Task: estimate the r²SCAN+rVV10 result for a freestanding (001)-oriented ZrO$_{2}$ thin film 4 cation layers thick, cut from the ferroelectric orthorhombic Pca2_1 phase (polar axis along c, uptake of 2 H$_{2}$O per face per 27 Å² cell, face polarity as cut) (remark: not checked against measurements; the film left that phase as it relaxed, and what it became depends on the search).
Answer: surface excess stress per side of the slab, parallel to the 5.06 Å cell axis (negative if compressive) -3.19 N/m, half the slab's total excess 2D stress perpendicular to the 5.06 Å lattice vector (tensile positive) -3.84 N/m and unsigned excess shear stress τ per film face along the cell's 5.06 Å side 0.02 N/m